Computed values

NiZnAs [Pmn2₁, No. 31] by AM05 (remark: doubtful: it includes the strain energy of another functional's geometry) => total energy with respect to the F4̄3m structure 17.35 meV atom⁻¹